Calculated properties

* Ti<sub>5</sub>Ni<sub>3</sub>Pd<sub>3</sub>Al (#44), P = 12 GPa: DFT (r2SCAN) computed band gap 0.00 eV
* tricarbon disulfide (#64), shear strain of +4.5% between the [100] and [010] directions: HSE06+D3 mean distance to the nearest neighbour 1.380 Å, shortest distance from S to its first shell of neighbours 1.542 Å, longest distance from S to its first shell of neighbours 1.542 Å
* NaGaGeSe4 (I-4): MACE-MPA-0 (machine-learned potential) volume 27.6 Å³ per atom
* Cd<sub>2</sub>Al<sub>3</sub> (#164): hybrid DFT (HSE06) density of states within about 0.2 eV of the Fermi level 0.366 states/eV per atom